According to a mean-field microkinetic model on r2SCAN+rVV10//rev-vdW-DF2 (worse than guessing on published processes), Ir growth on Ir(111) by thermal ALD with alternating pulses of Ir(C2H4)2(acac) and HCHO (doses: 10 Pa for 2 s then 100 Pa for 10 s, with 5 s purges, acac: acetylacetonate) (remark: this model missed its lab check; the model has no sink for the precursor's carbon, so any that stays limits growth; no growth of Ir, with solid C favoured; that may be false, as this functional puts deposition too far uphill) has a net growth per cycle (GPC) of Ir at 200 °C of 0.15 atoms/nm².